First-principles data

- Ta8Mo (space group I4/mmm), neutral H interstitial, 27-atom cell, from the pure elements: DFT-PBEsol ΔE_f -0.50 eV
- K2OsO2Cl4 (space group I4/mmm, no. 139), Te atom occupying a Cl lattice site, substitution level 1/16: revPBE0 calculated width of the largest electronic gap close to E_F 2.495 eV, calculated energy gap between occupied and unoccupied states 2.495 eV, cell spin magnetic moment 1 μ_B, highest spin moment of any atom 0.583 μ_B
- Hf2Nb2TiC5 (space group R3m, no. 160), neutral Hf vacancy defect (site 1 of 2), 40-atom cell, chemical potentials of the pure elements: DFT-r2SCAN ΔE_f 7.52 eV
- BaPb2Nb2O8 (space group R3m, no. 160): DFT-r2SCAN (remark: doubtful: the cell and its end members may not have kept one structure) energy of mixing ΔE_mix (reference states: Ba3Nb2O8 and Pb3Nb2O8, both in space group R-3m) -0.595 meV/atom
- Mg3Pt12Ag (space group P4/mmm, no. 123), neutral Pt vacancy defect (site 2 of 5), 32-atom supercell: DFT-PBEsol DOS near E_F (about ±0.4 eV) 0.771 states/eV per atom
- AlB2P2As (space group C2, no. 5), (100)-oriented surface, film 5.1 angstroms in thickness: DFT-r2SCAN specific surface energy 1.32 J/m²
- Cu4ZnCdAl2Te8 (space group Amm2, no. 38): DFT-r2SCAN average distance from Cd to its 4 nearest neighbors 2.794 angstrom
- Y3Sc2 (space group R-3m, no. 166), (11-20)-oriented surface, film 6.8 angstroms in thickness: DFT-r2SCAN specific surface energy 1.17 J/m²
- Co2HfSi2 (space group I4/mmm, no. 139), Na atom occupying a Hf lattice site, substitution level 1/5: DFT (LDA) DOS near E_F (about ±0.4 eV) 0.538 states/eV per atom
- Tl2ZrS3 (space group P21/m, no. 11), Ti atom occupying a Zr lattice site, substitution level 1/4: r²SCAN+rVV10 energy of substitution 1.13 eV
- Pt2Ag3 (space group I4/mmm, no. 139): DFT-HSE06 calculated band-gap energy 0.00 eV
- Ni2AuIn (space group I-4m2, no. 119), (100)-oriented surface, film 3.8 angstroms in thickness: DFT-HSE06 calculated band-gap energy 0.00 eV
- HfPd5Zn (space group P4/mmm), neutral Zn-on-Hf antisite, 28-atom cell: r²SCAN+D3(BJ)-ATM DOS near E_F (about ±0.4 eV) 0.546 states/eV per atom
- K2PbSnAs2 (space group P3m1, no. 156): BLYP (remark: without LO-TO splitting) highest optical phonon frequency at Γ 184 cm⁻¹
- In7GaAs6Sb2 (space group Pm): SCAN0 (remark: doubtful) calculated width of the largest electronic gap close to E_F 0.564 eV, calculated energy gap between occupied and unoccupied states 0.564 eV
- Fe15GaAl4 (space group P4/mmm, no. 123): DFT-r2SCAN lattice constant a 3.633 angstrom, lattice parameter c 18.30 angstrom
- PdNi3GeSi3 (space group Pm, no. 6), neutral Pd vacancy defect, 32-atom supercell: DFT-r2SCAN average outward relaxation of the first-neighbor shell around the defect -0.081 angstrom, largest atomic shift in the host crystal 0.199 angstrom
- Co3NiSe4S4 (space group C2/m, no. 12): DFT (LDA) (remark: doubtful: it includes the strain energy of another functional's geometry) ΔE_f -0.49 eV atom⁻¹
- Y4ScS5 (space group I4/mmm, no. 139), neutral S vacancy defect (next to 1 Sc and 5 Y), 50-atom cell, chemical potentials of the pure elements: DFT-HSE06 (remark: doubtful: it includes the strain energy of another functional's geometry) ΔE_f 4.19 eV
- Ba2TaS2Se2 (space group I4/mmm, no. 139), neutral S-on-Se antisite, 35-atom cell, chemical potentials of the pure elements: DFT-HSE06 (remark: doubtful: it includes the strain energy of another functional's geometry) ΔE_f -0.09 eV
- delafossite copper indium oxide, Zn atom occupying an In lattice site, substitution level 1/7: DFT-r2SCAN lattice constant a 3.268 angstrom, lattice parameter c 17.34 angstrom, average of the 6 shortest interatomic distances from the doping site 2.137 angstrom, relative change in mean atomic volume -2.256 %
- TaNbCrRu, (110) surface slab, ~11 Å thick, outermost Cr replaced by V: DFT-HSE06 magnetic moment 0.24 μB per atom
- A15 elemental chromium, substitutional Pb impurity (14-fold site), substitution level 1/32: DFT-r2SCAN lattice constant a 4.554 angstrom, average of the 14 shortest interatomic distances from the doping site 2.730 angstrom, relative change in mean atomic volume 3.032 %
- IrCoZn6 (space group Pmm2, no. 25), neutral Zn vacancy defect (site 2 of 4), 32-atom supercell: DFT-PBEsol DOS near E_F (about ±0.4 eV) 0.430 states/eV per atom